With PBEsol, we obtain for CdZnTe2 (space group P3m1) a bulk modulus of 45 GPa.